Computed values

## a-InGaZnO (In:Ga:Zn = 2:1:1), Zn atom (bonded to 4 O; 2.49 Å from the defect) at interstitial H (charge -1; as H on metal; nearest metals Ga at 1.9 Å, In at 2.0 Å, Zn at 2.5 Å, In at 3.0 Å and In at 3.1 Å)
LAK on r²SCAN geometries results
remark: such values missed their lab check; a learned potential made the glass; usually not the lowest form at this charge
C_Q (e²qQ/h) of ⁶⁷Zn: 31.5 MHz

## TiNiSi-type ScRuSi, geometry optimized at the r²SCAN level, axis convention b < a < c
DFT-r2SCAN results
ballistic conductance per unit area across the (001) plane: 0.543 ×10¹⁵ S/m²
ballistic conductance per unit area across the (100) plane: 0.389 ×10¹⁵ S/m²
ballistic conductance per unit area across the (010) plane: 0.668 ×10¹⁵ S/m²
ballistic conductance per unit area across the (110) plane: 0.601 ×10¹⁵ S/m²
ballistic conductance per unit area across the (101) plane: 0.483 ×10¹⁵ S/m²
ballistic conductance per unit area across the (011) plane: 0.656 ×10¹⁵ S/m²

## free pair of neutral neon and manganese atoms, ΔE = E_pair − ΣE_atom, lowest electronic state identified
scalar-relativistic MP2 results
remark: not checked against measurements
pair interaction energy at an interatomic distance of 0.125 Å: 12098.7 eV
pair interaction energy at an interatomic distance of 0.15 Å: 8754.6 eV
pair interaction energy at an interatomic distance of 0.2 Å: 4981.1 eV
pair interaction energy at an interatomic distance of 0.25 Å: 3105.8 eV
pair interaction energy at an interatomic distance of 0.3 Å: 2087.8 eV
pair interaction energy at an interatomic distance of 0.35 Å: 1470.1 eV

## cleavage of the Si–Ge bond by aqueous NH2O⁻ in the Si(GeH3)(OH)2-GeH3 cluster model of SiGe, with 3 extra explicit water molecules and 1 M etchant, via an associative route
LC-ωPBE-D3(BJ)/SMD//B3LYP-D4 results
remark: this method missed its lab check; the change with temperature is unreliable; ωB97M-V's barriers for Ge and SiGe are far above those from measured etch rates
lg(k/s⁻¹) per bond from Eyring theory at 80 °C and c(etchant) = 1 mol/L: 6.9

## quartz (SiO2) [P3221], H in an interstitial position next to an As-for-Si substitution, total spin moment of 1 μB in the +1 charge state and 0 μB in the 0 charge state, with a metastable structure in the 0 charge state
HISS results
remark: one charge is never the lowest (negative U); such values missed their lab check
PL FWHM (0 K, electron capture, initial charge +1): 0.69 eV
emission linewidth at 0 K for hole capture by the 0 charge state: 0.59 eV

## anatase TiO2 supercell of 12 formula units with 1 Ti replaced by Pb and 1 O vacancy, most stable configuration found, fully relaxed cell, P1 symmetry
DFT-PBEsol results
remark: not checked against measurements; the anatase cell is partly reconstructed
lowest zone-centre optical mode frequency (35-atom cell, LO–TO splitting neglected): 58 1/cm
highest long-wavelength optical phonon frequency (35-atom cell, no longitudinal-transverse splitting): 876 1/cm

## a-GaZnO (Ga:Zn = 5:1), Zn atom (bonded to 4 O; 3.59 Å from the defect) at an O vacancy (charge +2; the missing O was bonded to 3 Ga; nearest metals Ga at 2.3 Å, Ga at 2.3 Å, Ga at 2.6 Å, Ga at 2.8 Å and Ga at 3.5 Å)
DFT-r2SCAN results
remark: not checked against measurements; a learned potential made the glass; without the cell's charged background, about 0.2 eV higher per unit of positive charge; with the core hole its sign may differ
initial-state zinc 1s core-electron binding energy minus its mean value in the film without defects: 0.36 eV
initial-state Zn 1s core-level shift (CLS) from the same atom's binding energy in the pristine structure: 0.09 eV

## amorphous TiO2 with 4.1 OH per 100 Å² of surface, reaction O-H* + Ru(tmm)(CO)3 → O-Ru(CO)3(tmm·H)* (Ru(tmm)(CO)3 = tricarbonyl(trimethylenemethane)ruthenium) at a full inhibitor layer of butanethiol (bound by BuSH + OH* → C4H9S* + H2O; 2.7 per nm²), less one molecule per cell,, simulation cell cross-section 1.46 nm²
ωB97M-V//r²SCAN+rVV10 results
remark: not checked against measurements; one patch of a glass that a learned potential made
E_TS relative to the separated reactants: 0.45 eV
activation energy from the adsorbed state: 1.13 eV
final-state energy with products adsorbed, relative to reactants at infinite separation: -1.08 eV

## the gas-phase dissociation InMe2(NHtBu) → InMe2 + NHtBu
PBE0-D3(BJ)//ωB97X-D3(BJ) results
remark: not checked against measurements
BDE(0 K): 2.86 eV

## scission of surface-bound CH3OH into surface-bound CH3 and OH on Ru(10-11)
r²SCAN+rVV10//rev-vdW-DF2 results
remark: the same calculation in rev-vdW-DF2 missed its lab check
activation energy from the adsorbed reactant: 1.45 eV
E_a,app (from the gas-phase reactant): 0.48 eV

## a-InGaZnO (In:Ga:Zn = 5:1:3), O atom (neighbours Ga at 1.89 Å (which has 4 O), Zn at 2.10 Å (4 O), In at 2.24 Å (6 O), In at 2.27 Å (6 O)), quenched sample no. 3, free of defects, convolved with a 1 eV broadening function, energies calibrated on the observed peak of ZnO
r²SCAN with half a core hole results
remark: not checked against measurements; a learned potential made the glass
X-ray absorption cross-section σ at O K-edge peak 1 of 2: 1.10 Mb
O K-edge XANES peak height (absolute cross section, 2nd of 2 peaks): 1.07 Mb

## MgCl⁻ formation through loss of neutral OH in DEA to gaseous MgCl(OH)
PBE0-D3(BJ)//ωB97X-D3(BJ) results
remark: not checked against measurements
thermochemical threshold E_th(0 K): 2.86 eV